DFT results

Task: estimate the TM result for B(C) (next to 3 Ta and 3 V) in HfTaVC2 [R3m] (1 in 14) (remark: doubtful: it includes the strain energy of another functional's geometry).
Answer: substitution energy 0.5 eV

Q: What does PBEsol give for Al8C3N4 [R-3m]?
A: The density of states within about 0.4 eV of the Fermi level is 0.087 states/eV per atom.